{"formula": "Ag3SbSe4", "sg": "Pmn21", "case": "Cr on Sb's site", "xc": "HSE06", "(0/-) thermodynamic transition level above the valence band edge [eV]": 0.32, "(0/-) thermodynamic transition level below the conduction band edge [eV]": 0.56}
{"formula": "Al₂Ca₄O₁₁Si₂", "sg": "#5", "case": "magnesium on the aluminum site", "xc": "r²SCAN with HSE06 band edges", "remark": "further charges may be stable", "(0/-) thermodynamic transition level above the valence band edge [eV]": 1.46, "(0/-) thermodynamic transition level below the conduction band edge [eV]": 5.11}
{"formula": "double perovskite Ba₂InO₆Sb", "case": "tin on the indium site", "xc": "HSE06", "(+/0) thermodynamic transition level above the valence band edge [eV]": 2.62, "(+/0) thermodynamic transition level below the conduction band edge [eV]": 0.00}
{"formula": "Zn3BeTe4", "sg": "I-42m", "case": "Be vacancy", "xc": "r²SCAN+rVV10 with HSE06 band edges", "(0/-) thermodynamic transition level above the valence band edge [eV]": 0.20, "(0/-) thermodynamic transition level below the conduction band edge [eV]": 2.59, "(-/2-) thermodynamic transition level above the valence band edge [eV]": 0.57, "(-/2-) thermodynamic transition level below the conduction band edge [eV]": 2.21}